formula; symmetry; system; theory; d_max from P to its first coordination shell [Å]; average strain perpendicular to the loading direction [%]
Zn3P2O8; P-1, no. 2; -1.5% [010] uniaxial strain; HSE; 1.550; 0.558